DFT results

compound & theory & electron effective mass m* [m_0] \\
\hline
alpha-lead tetragermanate & r²SCAN & 0.84 \\